pristine α-Al₂O₃(0001), ordered monolayer of the phosphonic acid C7H9O3P (R-PO(OH)2 → RPO3H* + H*, R = benzyl, H* on a surface anion), molecular coverage 5.11 nm⁻², 2 per periodic cell
functional: rev-vdW-DF2
remark: this kind of calculation missed its lab check; such tilts were far too large; protons moved, so the layer isn't quite the equation's product; the molecules pull a cation off the surface, and may etch it
average tail tilt angle from the surface normal: 41.5 °